First-principles data

NaCoSe (Pmma, no. 51)
functional: r²SCAN
largest atom-resolved magnetic moment: 1.91 μ_B
net magnetization: 0.00 T
absolute DOS spin polarization at EF: 0.0 %
E(lowest non-FM order) − E(FM): -12 meV per magnetic atom

Au2SnBr8 (C2/m, no. 12)
functional: rev-vdW-DF2
theoretical density: 5.47 g/cm³
decomposition energy (negative if stable): 74 meV atom⁻¹

SrAcCuSe3 (Cmcm)
functional: HSE
theoretical energy band gap: 2.28 eV

Sc2TiMnC4 (Immm, no. 71)
functional: GGA-PBE
ΔEf: -0.45 eV/atom

Hf2Ni (Pnma, no. 62)
functional: r²SCAN
shear modulus: 48 GPa
Young modulus: 130 GPa

KCaAs (P4/nmm, no. 129)
functional: HSE
theoretical direct band gap: 2.21 eV
theoretical density: 2.54 g/cm³
decomposition energy (negative if stable): -81 meV atom⁻¹

BaHfWO6 (P312)
functional: PBE0
volume per atom: 15.8 Å^3/atom

LuHfNbO6 (Pc)
functional: GGA-PBE
volume per atom: 12.0 Å^3/atom

Ba2CrOsO6 (Fm-3m)
functional: r2SCAN+U
total magnetic moment per atom: 0.00 μ_B/atom

MnCr2S4 (P6_3mc, no. 186)
functional: HSE
theoretical energy band gap: 1.99 eV

Al2TiO5 (Cc, no. 9)
functional: r2SCAN+rVV10
volume per atom: 9.3 Å^3/atom

B2 TaRu (Pm-3m, no. 221)
functional: GGA-PBE
theoretical density: 14.65 g/cm³
decomposition energy (negative if stable): 35 meV atom⁻¹
E_coh: 7.72 eV/atom
DOS at EF: 1.74 per eV per atom
lab value: TaRu (L1_0, P4/mmm): density = 14.83 g/cm³